Simulation summary

- amorphous In-Ga-Zn oxide (In:Ga:Zn = 1:2:1), In atom (neighbours O at 2.07, 2.09, 2.14, 2.18 and 2.28 Å; nearest metal Ga at 2.88 Å; 2.44 Å from the defect) at interstitial H (charge +1; as a hydroxyl; nearest metals Zn at 2.4 Å, Ga at 2.4 Å, In at 2.4 Å, Ga at 2.8 Å and In at 2.8 Å): HSE06 ΔSCF on r²SCAN geometries (remark: not checked against measurements; a learned potential made the glass; without the cell's charged background, about 0.2 eV higher per unit of positive charge) In 3d core-level shift (CLS) from the mean In binding energy in the pristine film 0.43 eV
- InGaZnO4 with an amorphous structure, In atom (neighbours O at 2.01, 2.11, 2.16 and 2.30 Å; H at 1.75 Å; nearest metal Ga at 3.01 Å; 1.75 Å from the defect) at an O vacancy holding one H (charge -1; as H on metal; the missing O was bonded to 3 In and 1 Zn; nearest metals Zn at 1.6 Å, In at 2.0 Å, In at 2.3 Å, In at 2.5 Å and Ga at 3.6 Å): r²SCAN ΔSCF (remark: not checked against measurements; a learned potential made the glass; metals trap two of the electrons, and in HSE06 such forms are almost never as stable as charge +1; without the cell's charged background, about 0.2 eV higher per unit of positive charge) In 3d core-level shift (CLS) from the mean In binding energy in the pristine film -0.30 eV